Simulation summary

Calculations on a (010)-oriented surface of PdGaF6 in P-1 (slab thickness = 11.2 Å) with GGA-PBEsol yield a surface energy of 0.37 J/m2. With HSE, we obtain for TiNb5Ge2 in Amm2 a formation energy of -0.34 eV/atom. With EV93, we obtain for a (100)-oriented surface of CsRb2MgBr5 in Immm (slab thickness = 10.5 Å) an electron affinity of 1.70 eV. With HSE06+D3(BJ), we obtain for a neutral I vacancy (next to 2 Ca and 1 Cd) in Ca2CdI6 in C2/m (27-atom cell) a calculated widest gap near the Fermi level of 1.623 eV, a calculated gap between filled and empty levels of 0.833 eV, a net spin moment of the cell of 1 μB and a largest spin moment on one atom of 0.247 μB. Calculations on silver incorporated on the magnesium sublattice in ordered Mg0.25Cd0.75Po in I-42m (substitution level 1/4) with TPSS yield a calculated gap between filled and empty levels of 0.000 eV. Calculations on Ni8Cu3 in C2/m with GGA-PBEsol yield a calculated band gap of 0.00 eV. With PET-OMAD-S (machine-learned potential), we obtain for yttrium incorporated on the zirconium sublattice (6-fold site) in Zr3AlC2 MAX phase (substitution level 1/18) a substitution energy of 1.60 eV. With GGA-PBEsol, we obtain for Sr2Cu3Al6 in P-62m a bulk modulus of 66 GPa. Calculations on a (100)-oriented surface of PdAuSn6Sb2 in C2 (slab thickness = 5.8 Å) with GGA-PBEsol yield a calculated band gap of 0.00 eV. With HSE, we obtain for GdPtSi in I41md a density of states within about 0.2 eV of the Fermi level of 0.453 states/eV per atom, a spin polarisation near the Fermi level of 4.09 % and a largest spin moment on one atom of 7.148 μB. Calculations on lanthanum incorporated on the calcium sublattice in ordered Ba0.875Ca0.125 in Fm-3m (substitution level 1/4) with r²SCAN yield a density of states within about 0.4 eV of the Fermi level of 1.720 states/eV per atom. With PET-OMAD-S (machine-learned potential), we obtain for Nb2VAu2 in I4/mmm (remark: without LO-TO splitting) a highest zone-center phonon of 282 cm-1.